Simulation summary

LaCu2Al [R-3m] by r2SCAN meta-GGA => atomic volume 19.8 Å^3/atom
MgZn$_2$O$_3$ [Cc] by r2SCAN meta-GGA => shear modulus 43.9 GPa, Young's modulus 119 GPa, Poisson ratio 0.36, crystal density 4.76 g/cm^3, bulk modulus −V(∂P/∂V) 141 GPa, universal anisotropy factor A$_U$ 2.2
NaAg$_3$S$_2$ [Fd$\bar{3}$m] by r2SCAN shifted to the HSE06 gap => refractive index in the long-wavelength limit 2.59, ε$_{inf}$ 6.72, index of refraction at 589 nm 2.87, direct-transition absorption onset at α = 1 × 10⁴ cm⁻¹ 2.44 eV, computed onset energy in excess of the band gap E$_g$ 0.49 eV, direct-transition absorption onset at α = 10 × 10⁴ cm⁻¹ 2.89 eV
NaAcSe2 [R-3m] by r2SCAN+rVV10 shifted to the HSE06 gap => direct-transition absorption onset at α = 1 × 10⁴ cm⁻¹ 3.55 eV, computed onset energy in excess of the band gap E$_g$ 0.49 eV, direct-transition absorption onset at α = 10 × 10⁴ cm⁻¹ 3.68 eV, α$_{direct}$ at λ = 589 nm 0.00 per μm, ideal solar cell efficiency for a 0.5 μm thick absorber with direct absorption only 0.9 %
TiIr$_4$Zn$_2$Ga [P4/mmm] by r2SCAN meta-GGA => interband ε$_2$ at 0.5 eV 14, interband ε$_2$ at 0.75 eV 12, interband ε$_2$ at 1 eV 14, interband ε$_2$ at 1.25 eV 18, interband ε$_2$ at 1.5 eV 20, interband ε$_2$ at 2 eV 17
LaCoP [P63/mmc] by r2SCAN meta-GGA => bulk modulus B$_0$ 108 GPa
ErYCl$_3$ [C2/m] by r2SCAN+rVV10 => atomic volume 25.0 Å^3/atom
ScWMo [Imma] by r2SCAN meta-GGA => resistivity–mean free path product along the worst axis 8.35 ×10⁻¹⁶ Ω m²
V$_2$Zn$_2$Ga [Cmcm] by r2SCAN meta-GGA => V-3d N(E$_F$) per eV per V atom 0.73, Zn-3d N(E$_F$) per eV per Zn atom 0.006, Ga-4s N(E$_F$) per eV per Ga atom 0.004, Ga-4p N(E$_F$) per eV per Ga atom 0.13
CaHgO2 [R-3m] by r2SCAN meta-GGA => DOS effective mass m$_d$* of the conduction band 0.76 mₑ, effective density of states in the conduction band at 300 K 1.7e+19 per cm³, energy separation to the next conduction band 3.66 eV, m$_h$* 1.6 mₑ, hole DOS effective mass 2.8 mₑ, 300 K effective density of valence-band states N$_V$ 1.2e+20 per cm³
Rb$_2$CaEuP$_2$ [P$\bar{4}$m2] by r2SCAN+rVV10 => nearest-neighbour Ca–P distance 2.92 Å, nearest-neighbour Eu–P distance 2.92 Å, nearest-neighbour Rb–P distance 3.39 Å
La$_2$Ni$_3$AlSn$_4$ [P$\bar{4}$m2] by r2SCAN meta-GGA => resistivity–mean free path product along the worst axis 40.6 ×10⁻¹⁶ Ω m²